{"formula": "TiCaO3", "sg": "Imma", "case": "constrained to the SrTiO3 lattice", "lab value": "unstrained TiCaO3 (orthorhombic perovskite, Pnma): smallest direct gap = 3.5 eV (Gamma-Gamma, approximate)", "xc": "WC", "calculated minimum direct band gap [eV]": 2.100}
{"formula": "ZnTe", "sg": "P6_3mc", "case": "uniaxially strained by +1% along [0001], zero transverse strain", "lab value": "unstrained ZnTe (cubic, F-43m): band gap = 2.2 eV (298 K)", "xc": "rev-vdW-DF2", "calculated minimum direct band gap [eV]": 1.186}
{"formula": "SnSb2Te4", "case": "two-dimensional crystal, strained +1.2% along both in-plane axes", "xc": "DFT-HSE06", "calculated minimum direct band gap [eV]": 1.028}
{"formula": "PtZrP2Cl2", "sg": "Pm", "case": "-0.5% [100] uniaxial strain", "xc": "PBE+D3(BJ)", "remark": "doubtful: the gap is so narrow that the bands may be crossed or inverted", "calculated minimum direct band gap [eV]": 0.232}
{"formula": "Ba4CaZr5O15", "sg": "Cmmm", "xc": "DFT-r2SCAN", "calculated minimum direct band gap [eV]": 3.899}
{"formula": "Cd3HgS3Se", "sg": "P3m1", "case": "constrained to the HgZn3S3Se lattice", "xc": "DFT (LDA)", "calculated minimum direct band gap [eV]": 0.376}
{"formula": "PbSiS3", "sg": "R3c", "case": "uniaxially strained by +2% along [0001], zero transverse strain", "xc": "SCAN", "calculated minimum direct band gap [eV]": 1.720}
{"formula": "Ba2BiTaS6", "sg": "Fm-3m", "xc": "HSE06@PBE", "calculated minimum direct band gap [eV]": 2.083}